Simulation summary

r2SCAN gives Sc2SnSb in Cmcm, orthorhombic a phonon-limited resistivity at room temperature along the most conductive direction (r2SCAN) of 24.37 μΩ cm, a ρ_max/ρ_min over crystal directions in r2SCAN of 2.57, a phonon-limited resistivity at 77 K from the Ziman formula (r2SCAN) of 6.28 μΩ cm, a temperature coefficient of the phonon-limited resistivity at room temperature in r2SCAN of 0.359 % per K, a Drude momentum relaxation time at room temperature calculated with r²SCAN of 18.7 fs and a plasma energy ħω_p (r2SCAN) of 2.62 eV.